Computed values

Q: What does M06-HF give for ordered Na$_{0.5}$Li$_{2.5}$TeF (I4/mmm, no. 139)?
A: The computed energy gap is 8.69 eV.

Task: estimate the HSEsol result for Ca3Ga4Al2 (C2/m).
Answer: computed energy gap 0.00 eV